Cl at an interstitial site in a-InGaZnO4 (site-averaged value) was studied in DD-PBE0 (remark: a learned potential made the glass; not checked against measurements; a lower hop is often missed; one hop doesn't show how mobile it is), where its lowest single-hop barrier (charge -1, Cl moves to another place) equals 1.22 eV.